Cs2NaFeF6 (Fm-3m); HSE06; calculated band gap 5.16 eV
KScHf2O6 (Amm2); r2SCAN; calculated band gap 3.92 eV
Zn6GaAl3O12 (No. 8), uniaxial strain ε = +2% along [001]; PBE0; calculated band gap 3.89 eV
antifluorite Mg2Sn (No. 225), keeping the Mg2Pb lattice; HSE06 (remark: doubtful: the gap is so narrow that the bands may be crossed or inverted); calculated band gap 0.11 eV; vs observed: unstrained Mg2Sn (antifluorite, Fm-3m): band gap 0.21 eV (298 K)
ThIrCd (No. 189); LAK; calculated band gap 0.00 eV
ordered In0.5Ga0.5S (No. 160); HSE06@PBE; calculated band gap 1.64 eV
ScGaSb2 (No. 166); HSE06; calculated band gap 0.00 eV
ordered Hf0.5Zr0.5O2 (No. 59); GW (G0W0@PBE); calculated band gap 5.79 eV
PbSi4C3Ge2 (No. 160), P = 6 GPa; r2SCAN+rVV10; calculated band gap 0.00 eV
CdAl2SiO6 (No. 164); HSE06@PBE; calculated band gap 2.12 eV
Ga2AlP3 (No. 119), P = 2 GPa; GW (G0W0@PBE); calculated band gap 2.22 eV
rutile TiO2; LDA; calculated band gap 1.79 eV; vs observed: band gap 3.02 eV (rutile, indirect)